Simulation summary

Q: What does r2SCAN molecular dynamics give for the Al primary knock-on atom (PKA) in aluminum arsenide (AlAs) (space group F-43m) (bonded to 4 As, 144-atom cell at 0 K, kicked about 3° off [100], 53° from pointing at a bonded neighbour, on a line that passes 1.8 Å from the As atom 4.3 Å ahead, one trajectory after a recoil of 24.8 eV)?
A: The displacement of the primary knock-on atom from its lattice site at 36.62 fs is 4.12 Å, the displacement of the primary knock-on atom from its lattice site at 53.39 fs is 4.47 Å, the displacement of the primary knock-on atom from its lattice site at 81 fs is 4.63 Å, the displacement of the primary knock-on atom from its lattice site at 123.14 fs is 5.44 Å, the displacement of the primary knock-on atom from its lattice site at 180.36 fs is 5.60 Å and the displacement of the primary knock-on atom from its lattice site at 272.59 fs is 5.59 Å.

Q: What does r2SCAN molecular dynamics give for the W primary knock-on atom (PKA) in tungsten disulfide (WS2) (2H polytype, bonded to 6 S, 150-atom cell at 0 K, at r2SCAN+rVV10's lattice, kicked along [-1 0.5 0.5 0.29], 24° from pointing at a bonded neighbour, on a line that passes 1.0 Å from the S atom 2.2 Å ahead, one trajectory after a recoil of 20.6 eV)?
A: The displacement of the primary knock-on atom from its lattice site at 92.96 fs is 2.55 Å, the displacement of the primary knock-on atom from its lattice site at 141.52 fs is 2.94 Å, the displacement of the primary knock-on atom from its lattice site at 210.48 fs is 3.23 Å, the displacement of the primary knock-on atom from its lattice site at 313.69 fs is 3.39 Å, the displacement of the primary knock-on atom from its lattice site at 472.55 fs is 2.95 Å and the displacement of the primary knock-on atom from its lattice site at 706.11 fs is 3.09 Å.

Task: estimate the r2SCAN molecular dynamics result for the O primary knock-on atom (PKA) in hafnium oxide (HfO2) (monoclinic baddeleyite structure, axes a < b < c, β = 99°, bonded to 3 Hf, 192-atom cell at 0 K, kicked about 3° off [010], 40° from pointing at a bonded neighbour, on a line that passes 1.2 Å from the O atom 2.5 Å ahead, one trajectory after a recoil of 22.6 eV).
Answer: displacement of the primary knock-on atom from its lattice site at 27.69 fs 3.10 Å, displacement of the primary knock-on atom from its lattice site at 41.2 fs 3.40 Å, displacement of the primary knock-on atom from its lattice site at 63.52 fs 3.15 Å, displacement of the primary knock-on atom from its lattice site at 95.12 fs 3.72 Å, displacement of the primary knock-on atom from its lattice site at 138.59 fs 4.06 Å and displacement of the primary knock-on atom from its lattice site at 209.28 fs 3.72 Å

Q: What does r2SCAN molecular dynamics give for the Ga primary knock-on atom (PKA) in gallium nitride (GaN) (space group P63mc) (wurtzite structure, bonded to 4 N, 192-atom cell at 0 K, kicked about 3° off [0001], 3° from pointing at a bonded neighbour, on a line that passes 0.1 Å from the N atom 1.9 Å ahead, one trajectory after a recoil of 42.8 eV)?
A: The displacement of the primary knock-on atom from its lattice site at 5.17 fs is 0.55 Å, the displacement of the primary knock-on atom from its lattice site at 8.34 fs is 0.85 Å, the displacement of the primary knock-on atom from its lattice site at 11.91 fs is 1.11 Å, the displacement of the primary knock-on atom from its lattice site at 17.6 fs is 1.45 Å, the displacement of the primary knock-on atom from its lattice site at 25.89 fs is 1.88 Å and the displacement of the primary knock-on atom from its lattice site at 38.15 fs is 2.17 Å.

Q: What does r2SCAN molecular dynamics give for the Sb primary knock-on atom (PKA) in antimony telluride (Sb2Te3) (tetradymite structure, bonded to 6 Te, 140-atom cell at 0 K, at r2SCAN+rVV10's lattice, kicked along [-0.07 1 -0.93 -0.04], 44° from pointing at a bonded neighbour, on a line that passes 2.0 Å from the Sb atom 3.8 Å ahead, one trajectory after a recoil of 9.95 eV)?
A: The displacement of the primary knock-on atom from its lattice site at 863.26 fs is 2.02 Å.

Task: estimate the r2SCAN molecular dynamics result for a recoiling S atom in MoS2 (2H polytype, bonded to 3 Mo, 150-atom cell at 0 K, at r2SCAN+rVV10's lattice, kicked about 3° off the line of one of its bonds, away from that neighbour, 98° from pointing at a bonded neighbour, 133° from the c axis, on a line that passes 0.2 Å from the S atom 4.8 Å ahead, one trajectory after a recoil of 9.09 eV).
Answer: displacement of the primary knock-on atom from its lattice site at 445.94 fs 4.06 Å